Simulation summary

Within GGA-PBEsol, Al2NiCo (P4/mmm, no. 123) is found to have a formation energy per atom of -0.64 eV atom⁻¹.
A neutral O interstitial defect (O_i) in CdS (I-4m2, no. 119) (biaxially strained by +2% in the (001) plane, supercell of 32 atoms, cadmium-rich) was studied in GGA-PBE, where its E_f equals 0.13 eV.
Within GGA-PBEsol, a (0001) slab of C40 VSi2 (P6422, no. 181) (8.5 Å thick layer) is found to have a N(E) within ~0.2 eV of EF of 0.621 states/eV per atom, a spin polarization near the Fermi level of -7.26 % and a maximum site-projected spin moment of 1.198 μB.
Within GGA-PBE, ZrSnGeSiO8 (Imm2) (remark: doubtful: it includes the strain energy of another functional's geometry) is found to have a formation energy per atom of -2.14 eV atom⁻¹.